DFT results

## single copper adatom at a close-packed step of Au(100)
transition-state theory on PBEsol with r2SCAN+rVV10's prefactor results
remark: the same calculation in r2SCAN+rVV10 missed its lab check on barriers; the prefactor is assumed, and may be tenfold off
rate per path of descending the step by exchange (25 °C): 6200 s⁻¹
rate per path of descending the step by exchange (100 °C): 370000 s⁻¹
rate per path of descending the step by exchange (250 °C): 3.9e+07 s⁻¹
rate per path of descending the step by exchange (400 °C): 5.2e+08 s⁻¹

## lone Hf adatom at a square-microfaceted A step on Ir(111)
transition-state theory on PBEsol with r2SCAN+rVV10's prefactor results
remark: the same calculation in r2SCAN+rVV10 missed its lab check on barriers; the prefactor is assumed, and may be tenfold off
rate per path of descending the step by exchange (25 °C): 0.018 s⁻¹
rate per path of descending the step by exchange (100 °C): 12 s⁻¹
rate per path of descending the step by exchange (250 °C): 20000 s⁻¹
rate per path of descending the step by exchange (400 °C): 1.2e+06 s⁻¹